Simulation summary

At the DFT (r2SCAN) level, LaTi4Pd2 (space group No. 59) shows a volume of 20 A^3/atom.
According to r2SCAN+U, Ti3WO8 (space group No. 6) has a shear modulus of 91 GPa and a tensile modulus of 237 GPa.
According to DFT (r2SCAN), NbPO5(001) surface (space group No. 5) (remark: may be polar) has a surface energy σ of 0.4 J/m^2.
According to r2SCAN+U, Fe2O3 (space group No. 141) has a shear modulus of 67 GPa and a tensile modulus of 174 GPa. As measured, Fe2O3 (hematite, R-3c) has a shear modulus of 91 GPa (298 K) and a Young's modulus of 275 GPa.
According to r2SCAN+rVV10, ZrRuP2 (space group No. 62) (spin-unpolarized) has a ΔEf of -0.9 eV/atom.
According to hybrid DFT (HSE06), LiGaAl2As2Se2 (space group No. 26) has a theoretical minimum direct energy gap of 2.28 eV.
At the G0W0@r2SCAN, before the exciton level, Mg2Si3(BF4)4F12 (space group No. 143) shows a theoretical fundamental gap from G0W0 without electron–hole interaction of 13.80 eV.
At the r2SCAN+U+rVV10 level, Cu3FeGaRh3O9 (space group No. 156) shows a tensile modulus of 137 GPa.
At the r2SCANh level, NaHfS2 (space group R-3m) shows a theoretical energy band gap of 0.0 eV.
At the r2SCAN+rVV10 level, IrO(AsO4) (space group No. 2) shows a ΔEf of -0.9 eV/atom.
According to DFT (r2SCAN), HfNbSi2 (space group No. 59) has a D_calc of 8.45 g/cm³, an energy relative to the most stable decomposition products of 88 meV atom⁻¹, an atomization energy per atom of 6.24 eV/atom and a total density of states (TDOS) at EF of 0.45 per eV per atom.
At the DFT (r2SCAN) level, Ca3Mn2Ni4As6 (space group No. 139) shows a shear modulus of 19 GPa and a tensile modulus of 53 GPa.
According to DFT (r2SCAN), WO2 (space group No. 60) has a magnetic moment of 0.0 μB/atom.
At the DFT (r2SCAN) level, CuW2O6 (space group P4mm) shows a ΔEf of -2.0 eV/atom.
According to DFT (r2SCAN), Mo4C (space group No. 129) has a magnetic moment of 0.0 μB/atom.
According to r2SCAN+rVV10, Au4S (space group No. 67) has a volume of 21 A^3/atom.